ordered Mg0.5Zn0.5KH2F [No. 139]
functional: RPA@r2SCAN
remark: doubtful: the cell and its end members may not have kept one structure
MgK2ZnF6–MgK2ZnH6 mixing energy (Fm-3m endmembers as reference): 3.308 meV atom⁻¹

Ti2MoPd [Fm-3m]
functional: DFT-r2SCAN
volume per atom: 15.4 Å³/atom